Task: estimate the HSE06 result for RbC2O2 in C2/m.
Answer: calculated energy band gap 4.24 eV

Task: estimate the PBEsol+D3(BJ) result for Cd2Hg3Se5 in R3m.
Answer: mean atomic volume 28.0 Å3/atom